Computed values

According to DD-r2SCANH, tetragonal LiBTiO₄ in I-4 has a calculated bandgap of 7.05 eV.

According to DFT-LDA, scheelite-type zirconium germanate (biaxially strained by +1.6% in the (100) plane) has a calculated bandgap of 3.70 eV.

At the DFT-LDA level, cubic K₂NaIrH₆ in Fm-3m shows a calculated bandgap of 2.41 eV.

According to HSE12s, tetragonal ScW in P4/nmm has a calculated bandgap of 0.00 eV.

At the vdW-DF3-opt2 level, NaGeSb in P3m1 shows a calculated bandgap of 0.00 eV.

At the EV93 level, trigonal Al₃AsSb₂ in P3m1 shows a calculated bandgap of 0.77 eV.

According to DFT-LDA, Mg3ZnO4 in Pmm2 has a calculated bandgap of 1.86 eV.

According to DD-RSH-CAM, rhombohedral MgLa₂HfO₆ in R-3 has a calculated bandgap of 7.45 eV.

According to HSE, InGa2N3 in Imm2 (-1% biaxial strain in the (100) plane) has a calculated bandgap of 2.02 eV.

According to LAK, tetragonal YScAu in I4mm has a calculated bandgap of 0.00 eV.

At the HSE level, cubic CaAlF₆ in Fm-3m shows a calculated bandgap of 0.00 eV.

At the PBEsol0 level, Sc4Se3O4 in Amm2 (remark: doubtful: the k-mesh, or the interpolation on it, may be too coarse) shows a calculated bandgap of 2.15 eV.

At the HISS level, TaMo7 in Cmmm shows a calculated bandgap of 0.00 eV.

According to r²SCAN, tetragonal WSiO₄ in I4₁md (fixed RuWO₄ cell) has a calculated bandgap of 0.00 eV.

According to HISS, triclinic Hg₂Cd₂Se₂TeS in P1 has a calculated bandgap of 1.10 eV.

At the AM05 level, tetragonal KSrSb in P4/nmm shows a calculated bandgap of 1.27 eV.

According to r2SCAN-L, orthorhombic lanthanum gallate in Pnma (remark: doubtful: the cell isn't fully relaxed) has a calculated bandgap of 3.86 eV. In experiments on it, the band gap is 4.4 eV (orthorhombic perovskite).

At the DFT-LDA level, Mg2SCl2 in R-3m shows a calculated bandgap of 3.86 eV.

According to TASK, tetragonal Cd₄SnSiO₈ in I-4 has a calculated bandgap of 2.58 eV.

At the SCAN+rVV10 level, monoclinic NbP₂ (niobium diphosphide) in C2/m (biaxially strained by -0.5% in the (001) plane) shows a calculated bandgap of 0.00 eV.

According to PBEsol+D3, orthorhombic GaAlAsSb in Pmm2 (1.5 GPa) has a calculated bandgap of 0.26 eV.

According to PBEsol+D3, tetragonal Si₄C₃Ge in I-42m (remark: doubtful: the gap is so narrow that the bands may be crossed or inverted) has a calculated bandgap of 0.06 eV.

At the SCAN0 level, hexagonal SiSn in P-6m2 (1 GPa) shows a calculated bandgap of 1.44 eV.

According to HSE, trigonal SrCa₂N₂ in P-3m1 has a calculated bandgap of 2.62 eV.

At the DFT-LDA level, trigonal TaWMo₂S₈ in P3m1 (biaxially strained by +1.5% in the (0001) plane) shows a calculated bandgap of 0.00 eV.

According to TM, rhombohedral Ga₅Al₂PAs₆ in R3m has a calculated bandgap of 1.17 eV.

At the AK13 level, RbLiGeF6 in P312 shows a calculated bandgap of 8.51 eV.

According to HSE, tetragonal NaGaPbO₄ in I-4 has a calculated bandgap of 2.93 eV.

According to GGA-PBEsol, tetragonal RuNiZn₂ in P4/mmm (fixed FeNiZn₂ cell) has a calculated bandgap of 0.00 eV.

At the Hartree-Fock level, tetragonal Cs₂K₂OBr₂ in I4/mmm (fixed Cs₂K₂OI₂ cell) shows a calculated bandgap of 8.72 eV.

According to HSE06+D3, monoclinic SeOF₂ (seleninyl fluoride) in P2₁/m (4 GPa) has a calculated bandgap of 5.37 eV.

At the HSE level, wurtsalt ZnZrN₂ (5 GPa) shows a calculated bandgap of 3.19 eV.